Compound, Case, Functional, Remark, Surface work function in the presence of the adsorbate [eV]
"O-covered Ir(111) (0.25 ML, fcc sites, 2×2)", "intact adsorbed ZrCl4, θ = 0.98 nm⁻²", r²SCAN on r²SCAN+rVV10 geometries, -, 6.06
pristine ruthenium (0001) substrate, "intact adsorbed RuO4, θ = 0.99 nm⁻²", r²SCAN on r²SCAN+rVV10 geometries, "partly dissociated, with a bond stretched by over 18%; at best metastable, as a reacted form is lower", 5.51
"Mo(110), with half a layer of O in threefold hollows (2×1)", "reacted TiCl4 (split into Cl2Ti (on Mo and O) and 2 × Cl (on Mo)), coverage 0.89 per nm²", r²SCAN on r²SCAN+rVV10 geometries, other products may be lower, 5.36